First-principles data

[LDA] VMnIrRh (Pmmm), ε_biax = +1.5% in the (001) plane: orbital moment of the most magnetic element = 0.028 μB, energy relative to the unstrained cell = 7.854 meV/atom, mean in-plane stress, positive in tension = 6.348 GPa
[r2SCAN] BaYMn4P4 (P4/mmm), at 3 GPa (remark: doubtful): orbital moment of the most magnetic element = 0.023 μB
[PBEsol] FeCo2Ni (I-4m2), +1.6% (001) biaxial strain, out-of-plane dimension fixed: orbital moment of the most magnetic element = 0.052 μB, energy relative to the unstrained cell = 7.784 meV/atom, mean in-plane stress, positive in tension = 7.317 GPa
[PBEsol] L21 Co2FeSi: orbital moment of the most magnetic element = 0.067 μB